Relaxed structures from a DFT study of an ordered monolayer of the thiol C6H6S (R-SH → RS* + ½ H2, R = phenyl) on bare Re(0001)

They can include metastable forms, forms that only their symmetry keeps from distorting, and reference structures, such as a clean host or a free molecule. Many lattices were held, and may come from another functional. Learned potentials proposed many of the starting structures, and made any amorphous part.

A slab (12 C, 10 H, 24 Re and 2 S atoms), relaxed in rev-vdW-DF2 with the first 12 atoms held:
48
Lattice="-4.1273 -7.1486 0 4.1273 -2.3829 0 0 0 30" pbc="T T F"
Re 0 -7.943 1
Re -1.376 -5.56 1
Re 1.376 -5.56 1
Re 0 -3.177 1
Re 2.751 -3.177 1
Re 1.376 -0.794 1
Re -2.751 -6.354 3.226
Re 0 -6.354 3.226
Re -1.376 -3.971 3.226
Re 1.376 -3.972 3.226
Re 0 -1.589 3.226
Re 2.752 -1.589 3.226
Re -1.393 -5.548 5.505
Re 1.358 -5.549 5.504
Re 2.733 -3.164 5.502
Re 1.355 -0.783 5.502
Re -0.019 -7.932 5.588
Re -0.019 -3.165 5.587
Re -2.735 -6.362 7.668
Re -0.014 -6.317 7.671
Re -1.414 -3.977 7.672
Re 1.391 -3.981 7.67
Re 2.71 -1.59 7.674
Re -0.019 -1.55 7.67
S -0.001 -3.16 9.449
S -0.015 -7.954 9.45
C -0.044 -8.002 11.239
C -0.031 -3.229 11.238
H 0.768 -5.238 11.308
H 1.946 -1.169 11.313
H -2.035 -5.318 11.417
H 3.296 -3.611 11.419
C -1.262 -8.202 11.895
C 0.398 -4.389 11.89
C -2.979 -5.461 11.951
C -0.496 -2.122 11.952
C -1.28 -8.246 13.289
C -3.014 -5.507 13.345
C 0.357 -4.433 13.283
C -0.531 -2.182 13.346
H 0.697 -5.335 13.796
H 1.896 -1.252 13.803
H -2.083 -5.396 13.904
H 3.227 -3.704 13.906
C -0.097 -8.091 14.015
C -0.105 -3.334 14.013
H -0.116 -8.13 15.108
H -0.134 -3.375 15.105

A slab (12 C, 10 H, 24 Re and 2 S atoms), relaxed in rev-vdW-DF2 with the first 12 atoms held:
48
Lattice="-6.8788 2.3829 0 -2.7515 -4.7658 0 0 0 30" pbc="T T F"
Re -5.503 -3.177 1
Re -2.752 -3.177 1
Re -6.879 -0.794 1
Re -4.127 -0.794 1
Re -1.376 -0.794 1
Re -5.503 1.589 1
Re -4.127 -3.971 3.226
Re -8.255 -1.589 3.226
Re -5.503 -1.589 3.226
Re -2.752 -1.589 3.226
Re -6.879 0.794 3.226
Re -4.127 0.794 3.226
Re -2.735 -3.166 5.547
Re -4.108 -0.793 5.487
Re -1.363 -0.795 5.545
Re -5.482 1.605 5.503
Re -5.483 -3.173 5.553
Re -6.864 -0.784 5.553
Re -4.106 -3.975 7.637
Re -8.264 -1.604 7.661
Re -2.732 -1.583 7.662
Re -5.457 -1.54 7.667
Re -6.871 0.791 7.706
Re -4.173 0.774 7.675
S -5.536 -3.146 9.444
S -1.371 -2.323 9.52
H -6.391 1.826 10.902
H -5.472 -0.717 10.991
C -5.775 -2.843 11.196
C -1.242 -1.814 11.237
H -3.348 -0.163 11.646
C -7.095 1.429 11.644
C -5.651 -1.543 11.687
H -2.966 -2.983 11.817
C -3.262 0.845 12.052
C -2.155 -2.336 12.159
C -6.975 1.74 13
C -5.758 -1.33 13.061
H -8.909 -2.38 13.328
C -3.366 1.075 13.423
C -2.02 -2.018 13.51
H -5.672 -0.318 13.45
C -5.988 -2.397 13.931
C -0.989 -1.174 13.934
H -3.54 0.234 14.096
H -2.736 -2.427 14.23
H -6.073 -2.217 15.006
H -0.88 -0.928 14.994

A slab (12 C, 10 H, 24 Re and 2 S atoms), relaxed in rev-vdW-DF2 with the first 12 atoms held:
48
Lattice="-4.1273 -7.1486 0 4.1273 -2.3829 0 0 0 30" pbc="T T F"
Re 0 -7.943 1
Re -1.376 -5.56 1
Re 1.376 -5.56 1
Re 0 -3.177 1
Re 2.751 -3.177 1
Re 1.376 -0.794 1
Re -2.751 -6.354 3.226
Re 0 -6.354 3.226
Re -1.376 -3.971 3.226
Re 1.376 -3.972 3.226
Re 0 -1.589 3.226
Re 2.752 -1.589 3.226
Re -2.76 -7.934 5.489
Re -1.395 -5.556 5.493
Re 1.367 -5.561 5.537
Re 2.749 -3.173 5.54
Re -0.016 -7.933 5.565
Re -0.012 -3.17 5.567
Re -2.764 -6.35 7.642
Re 1.396 -3.988 7.646
Re -0.032 -6.3 7.666
Re -1.369 -3.99 7.695
Re 0.002 -1.59 7.698
Re 2.683 -1.581 7.653
S -0.03 -7.897 9.442
S -1.267 -2.437 9.553
H 1.46 -2.246 10.656
H -0.938 -5.604 10.976
C -0.089 -7.583 11.206
C -0.606 -2.565 11.222
C 0.756 -2.391 11.484
H -3.364 -7.124 11.685
C -0.59 -6.367 11.681
H 1.549 -5.255 12.038
C 0.374 -8.568 12.08
C -1.521 -2.743 12.263
C 1.189 -2.382 12.812
H 2.248 -2.238 13.025
C -0.621 -6.15 13.06
H -1.003 -5.202 13.438
C 0.337 -8.336 13.455
C -1.075 -2.723 13.585
C -0.161 -7.127 13.947
C 0.281 -2.538 13.863
H -3.425 -6.726 14.136
H 2.326 -5.226 14.395
H 0.634 -2.516 14.897
H -0.192 -6.943 15.024

A slab (12 C, 10 H, 28 Re and 2 S atoms), relaxed in rev-vdW-DF2 with the first 14 atoms held:
52
Lattice="-6.8788 -7.1486 0 4.1273 -2.3829 0 0 0 30" pbc="T T F"
Re -2.752 -7.943 1
Re -4.127 -5.56 1
Re -1.376 -5.56 1
Re -2.752 -3.177 1
Re 0 -3.177 1
Re 2.751 -3.177 1
Re 1.376 -0.794 1
Re -5.503 -6.354 3.226
Re -2.751 -6.354 3.226
Re 0 -6.354 3.226
Re -1.376 -3.971 3.226
Re 1.376 -3.971 3.226
Re 0 -1.589 3.226
Re 2.752 -1.589 3.226
Re -2.766 -7.94 5.504
Re -4.14 -5.553 5.506
Re -2.762 -3.173 5.526
Re -0.011 -3.174 5.509
Re 2.74 -3.175 5.526
Re -1.386 -5.553 5.59
Re 1.362 -0.794 5.589
Re 1.376 -3.973 7.603
Re -4.114 -8.74 7.662
Re -2.788 -6.358 7.656
Re 0.006 -6.367 7.664
Re -5.52 -6.327 7.655
Re -1.378 -3.894 7.725
Re -0.069 -1.631 7.726
S -1.397 -5.549 9.446
S 1.357 -0.786 9.447
H -1.094 -1.17 10.928
H -2.308 -3.308 11.04
C -1.643 -5.356 11.211
C 1.003 -0.737 11.203
H -1.031 -7.392 11.619
H -3.823 -7.424 11.717
C -2.101 -4.139 11.723
C -0.301 -0.96 11.653
C -1.39 -6.45 12.044
C -4.836 -7.593 12.092
C -0.562 -0.885 13.022
C -2.304 -4.022 13.099
C -1.591 -6.314 13.417
H 2.544 -3.414 13.383
C -5.112 -7.533 13.458
H -2.683 -3.084 13.509
C -2.046 -5.103 13.946
C 0.467 -0.604 13.925
H -1.385 -7.164 14.072
H -4.3 -7.315 14.156
H -2.201 -5 15.023
H 0.253 -0.551 14.995

A slab (12 C, 10 H, 28 Re and 2 S atoms), relaxed in rev-vdW-DF2 with the first 14 atoms held:
52
Lattice="-6.8788 -7.1486 0 4.1273 -2.3829 0 0 0 30" pbc="T T F"
Re -2.752 -7.943 1
Re -4.127 -5.56 1
Re -1.376 -5.56 1
Re -2.752 -3.177 1
Re 0 -3.177 1
Re 2.751 -3.177 1
Re 1.376 -0.794 1
Re -5.503 -6.354 3.226
Re -2.751 -6.354 3.226
Re 0 -6.354 3.226
Re -1.376 -3.971 3.226
Re 1.376 -3.971 3.226
Re 0 -1.589 3.226
Re 2.752 -1.589 3.226
Re -2.766 -7.937 5.529
Re -1.39 -5.552 5.502
Re -2.771 -3.169 5.501
Re 2.738 -3.169 5.523
Re 1.361 -0.791 5.518
Re -4.141 -5.561 5.587
Re -0.014 -3.169 5.59
Re -4.122 -8.736 7.607
Re -0.036 -6.323 7.637
Re -1.422 -3.965 7.65
Re -5.566 -6.389 7.721
Re -2.745 -6.359 7.68
Re 1.377 -3.98 7.672
Re -0.007 -1.51 7.718
S -0.006 -3.179 9.436
S -4.098 -5.576 9.473
H -3.631 -8.187 10.661
C -4.365 -6.207 11.139
H 0.773 -5.272 11.199
C 0.048 -3.237 11.223
C -4.022 -7.527 11.446
H -0.643 -1.209 11.478
H -1.024 -6.702 11.845
C 0.443 -4.436 11.825
C -0.348 -2.134 11.982
C -4.86 -5.337 12.114
C -4.173 -7.97 12.758
H 2.965 -1.851 13.01
C 0.418 -4.537 13.215
C -4.986 -5.792 13.428
C -0.36 -2.248 13.373
H 0.727 -5.47 13.691
C -4.641 -7.105 13.752
C 0.014 -3.445 13.99
H -0.669 -1.397 13.984
H -1.247 -7.499 14.195
H -4.746 -7.462 14.779
H -0.003 -3.525 15.079

A slab (12 C, 10 H, 28 Re and 2 S atoms), relaxed in rev-vdW-DF2 with the first 14 atoms held:
52
Lattice="-6.8788 -7.1486 0 4.1273 -2.3829 0 0 0 30" pbc="T T F"
Re -2.752 -7.943 1
Re -4.127 -5.56 1
Re -1.376 -5.56 1
Re -2.752 -3.177 1
Re 0 -3.177 1
Re 2.751 -3.177 1
Re 1.376 -0.794 1
Re -5.503 -6.354 3.226
Re -2.751 -6.354 3.226
Re 0 -6.354 3.226
Re -1.376 -3.971 3.226
Re 1.376 -3.971 3.226
Re 0 -1.589 3.226
Re 2.752 -1.589 3.226
Re -2.769 -7.932 5.532
Re -1.39 -5.56 5.511
Re -2.773 -3.178 5.49
Re 2.728 -3.183 5.542
Re 1.352 -0.792 5.542
Re -4.143 -5.551 5.591
Re -0.006 -3.165 5.557
Re -1.415 -3.935 7.582
Re 2.781 -1.612 7.621
Re -5.553 -6.378 7.684
Re -2.759 -6.357 7.661
Re -0.047 -6.277 7.686
Re 1.351 -3.99 7.703
Re 0.032 -1.569 7.71
S -4.122 -5.475 9.472
S 1.185 -2.518 9.626
H -1.697 -3.131 10.047
C -1.165 -3.215 11.008
H -1.335 -5.911 11.087
C -4.932 -5.624 11.072
C 0.211 -2.98 11.074
H -4.491 -7.731 11.283
C -1.361 -6.855 11.637
C -4.944 -6.849 11.743
H -2.954 -3.67 12.118
C -1.876 -3.5 12.173
C 0.882 -3.05 12.3
H 1.963 -2.886 12.339
C -1.947 -6.94 12.9
C -5.535 -6.914 13.007
H -2.397 -6.051 13.344
C -1.215 -3.551 13.405
H -5.551 -7.864 13.543
C 0.164 -3.337 13.463
C -1.972 -8.158 13.586
H -1.776 -3.761 14.319
H 0.69 -3.396 14.419
H -2.434 -8.218 14.574

A slab (12 C, 10 H, 32 Re and 2 S atoms), relaxed in rev-vdW-DF2 with the first 16 atoms held:
56
Lattice="-8.2545 4.7658 0 -2.7515 -4.7658 0 0 0 30" pbc="T T F"
Re -2.751 -3.177 1
Re -6.879 -0.794 1
Re -4.127 -0.794 1
Re -1.376 -0.794 1
Re -8.255 1.589 1
Re -5.503 1.589 1
Re -2.751 1.589 1
Re -6.879 3.972 1
Re -5.503 -1.589 3.226
Re -2.752 -1.589 3.226
Re -9.63 0.794 3.226
Re -6.879 0.794 3.226
Re -4.127 0.794 3.226
Re -1.376 0.794 3.226
Re -8.255 3.177 3.226
Re -5.503 3.177 3.226
Re -2.762 -3.178 5.528
Re -1.377 -0.788 5.528
Re -8.249 1.571 5.534
Re -5.511 1.587 5.53
Re -2.763 1.592 5.507
Re -6.886 -0.791 5.555
Re -4.133 -0.794 5.564
Re -6.89 3.972 5.56
Re -8.249 -1.59 7.636
Re -2.748 -1.594 7.626
Re -8.279 3.18 7.643
Re -4.111 -3.978 7.653
Re -5.508 -1.627 7.668
Re -9.637 0.828 7.682
Re -6.884 0.816 7.678
Re -4.118 0.834 7.674
S -4.101 -0.83 9.462
H -8.441 -1.274 9.625
S -0.249 -0.234 9.606
C -8.421 -0.117 9.6
C -9.667 0.525 10.015
H -6.29 -0.109 10.053
C -7.21 0.465 10.147
C -9.656 1.568 10.958
C -7.248 1.513 11.069
H -5.959 -2.18 11.215
H -2.359 -2.779 11.277
C -4.165 -0.975 11.255
H -2.357 0.174 11.549
H -6.304 1.868 11.496
C -8.466 2.053 11.495
C -5.2 -1.707 11.848
C -3.165 -0.381 12.034
H -8.492 2.845 12.246
C -5.24 -1.827 13.238
C -3.204 -0.531 13.421
H -6.054 -2.387 13.705
C -4.243 -1.247 14.026
H -2.417 -0.083 14.033
H -4.275 -1.35 15.112

A slab (12 C, 10 H, 32 Re and 2 S atoms), relaxed in rev-vdW-DF2 with the first 16 atoms held:
56
Lattice="-8.2545 4.7658 0 -2.7515 -4.7658 0 0 0 30" pbc="T T F"
Re -2.751 -3.177 1
Re -6.879 -0.794 1
Re -4.127 -0.794 1
Re -1.376 -0.794 1
Re -8.255 1.589 1
Re -5.503 1.589 1
Re -2.751 1.589 1
Re -6.879 3.972 1
Re -5.503 -1.589 3.226
Re -2.752 -1.589 3.226
Re -9.63 0.794 3.226
Re -6.879 0.794 3.226
Re -4.127 0.794 3.226
Re -1.376 0.794 3.226
Re -8.255 3.177 3.226
Re -5.503 3.177 3.226
Re -2.753 -3.177 5.523
Re -9.634 -0.79 5.524
Re -4.132 -0.79 5.521
Re -8.26 1.59 5.521
Re -5.504 1.59 5.523
Re -2.757 1.59 5.523
Re -6.886 -0.789 5.573
Re -1.384 -0.791 5.573
Re -9.63 0.795 7.599
Re -4.128 0.794 7.599
Re -4.129 -3.918 7.695
Re -5.473 -1.608 7.672
Re -2.802 -1.613 7.691
Re -6.883 0.851 7.692
Re -8.223 3.163 7.671
Re -5.55 3.152 7.694
S -6.885 -0.766 9.431
S -1.403 -0.802 9.431
H -7.678 1.485 11.03
H -3.724 -1.235 11.076
C -7.141 -0.604 11.197
C -1.648 -0.639 11.199
H -10.607 -0.021 11.557
H -3.882 2.093 11.599
C -2.912 -0.908 11.734
C -7.543 0.635 11.708
C -6.948 -1.715 12.025
C -0.58 -0.227 12.003
C -3.107 -0.753 13.108
C -7.765 0.756 13.081
C -7.172 -1.576 13.395
C -0.791 -0.079 13.375
H -4.093 -0.96 13.535
H -8.081 1.72 13.49
C -7.581 -0.346 13.923
C -2.051 -0.34 13.927
H -2.715 -4.521 14.011
H -4.276 2.327 14.051
H -7.754 -0.246 14.997
H -2.207 -0.222 15.002

A slab (12 C, 10 H, 32 Re and 2 S atoms), relaxed in rev-vdW-DF2 with the first 16 atoms held:
56
Lattice="-8.2545 4.7658 0 -2.7515 -4.7658 0 0 0 30" pbc="T T F"
Re -2.751 -3.177 1
Re -6.879 -0.794 1
Re -4.127 -0.794 1
Re -1.376 -0.794 1
Re -8.255 1.589 1
Re -5.503 1.589 1
Re -2.751 1.589 1
Re -6.879 3.972 1
Re -5.503 -1.589 3.226
Re -2.752 -1.589 3.226
Re -9.63 0.794 3.226
Re -6.879 0.794 3.226
Re -4.127 0.794 3.226
Re -1.376 0.794 3.226
Re -8.255 3.177 3.226
Re -5.503 3.177 3.226
Re -2.759 -3.18 5.524
Re -1.379 -0.79 5.536
Re -8.247 1.571 5.535
Re -5.514 1.589 5.527
Re -2.762 1.595 5.508
Re -6.881 -0.792 5.559
Re -4.126 -0.784 5.562
Re -6.89 3.971 5.56
Re -5.507 -1.625 7.644
Re -2.745 -1.585 7.624
Re -8.267 3.177 7.642
Re -5.504 3.155 7.631
Re -4.114 -3.974 7.651
Re -9.641 0.834 7.68
Re -6.888 0.795 7.691
Re -4.119 0.828 7.687
S -4.026 -0.748 9.509
H -8.502 -1.32 9.628
C -8.422 -0.169 9.629
S -0.247 -0.215 9.595
C -9.652 0.526 9.991
H -6.315 -0.282 10.179
C -7.206 0.345 10.221
H -3.722 1.974 10.481
C -9.624 1.614 10.882
H -2.311 -2.658 11.121
C -7.231 1.424 11.11
C -3.856 -0.064 11.175
C -3.769 1.32 11.361
C -8.434 2.054 11.45
H -6.295 1.737 11.58
H -4.007 -2.003 12.126
H -8.444 2.883 12.162
C -3.906 -0.926 12.277
C -3.77 1.84 12.657
H -6.487 -1.843 12.802
C -3.876 -0.399 13.568
C -3.821 0.985 13.762
H -3.92 -1.074 14.427
H -3.824 1.396 14.774

A slab (12 C, 10 H, 32 Re and 2 S atoms), relaxed in rev-vdW-DF2 with the first 16 atoms held:
56
Lattice="-8.2545 4.7658 0 -2.7515 -4.7658 0 0 0 30" pbc="T T F"
Re -2.751 -3.177 1
Re -6.879 -0.794 1
Re -4.127 -0.794 1
Re -1.376 -0.794 1
Re -8.255 1.589 1
Re -5.503 1.589 1
Re -2.751 1.589 1
Re -6.879 3.972 1
Re -5.503 -1.589 3.226
Re -2.752 -1.589 3.226
Re -9.63 0.794 3.226
Re -6.879 0.794 3.226
Re -4.127 0.794 3.226
Re -1.376 0.794 3.226
Re -8.255 3.177 3.226
Re -5.503 3.177 3.226
Re -2.748 -3.183 5.513
Re -6.868 -0.795 5.544
Re -4.125 -0.792 5.493
Re -2.763 1.583 5.549
Re -6.884 3.96 5.527
Re -1.38 -0.796 5.558
Re -8.255 1.585 5.566
Re -5.502 1.57 5.559
Re -4.103 -3.924 7.641
Re -2.807 -1.626 7.638
Re -9.639 0.793 7.627
Re -5.497 3.174 7.598
Re -5.504 -1.571 7.68
Re -6.892 0.782 7.68
Re -4.157 0.778 7.704
Re -8.217 3.187 7.674
S -1.628 -0.719 9.514
C -8.486 1.6 9.507
S -6.551 -2.553 9.63
H -9.571 1.149 9.553
C -8.455 3.012 9.924
H -7.656 -0.342 10.103
C -7.496 0.738 10.137
H -3.979 -1.521 10.403
C -7.537 3.461 10.903
C -5.486 -2.907 11.05
C -6.614 1.237 11.091
C -4.266 -2.238 11.175
H -10.344 -0.26 11.225
C -6.62 2.589 11.474
H -5.958 0.526 11.597
H -4.064 0.394 11.933
C -3.126 0.94 12.03
C -3.414 -2.527 12.241
H -5.924 2.947 12.237
H -2.446 -2.022 12.305
C -2.287 0.683 13.117
C -3.798 -3.449 13.22
H -2.602 -0.035 13.878
H -3.135 -3.671 14.059
